Calculated properties

Ge, In-vacancy complex, at the measured lattice, charge 0, spin 1/2, about C2h symmetry, nucleus: Ge with 3 Ge at 2.45 to 2.49 Å and 1 In at 2.90 Å, 3.8 Å from the atom with the most spin, mean of 4 alike; HSE (remark: probably depends on the cell's size; sensitive to the k-mesh; rough, as it's sensitive to the k-mesh; the isotropic part lacks core polarization); smallest-magnitude principal value of the ⁷³Ge hyperfine tensor: -9.97 MHz; principal HFCC A(⁷³Ge), intermediate in magnitude: -10.2 MHz; germanium-73 hyperfine interaction along the principal axis of strongest coupling: -15.5 MHz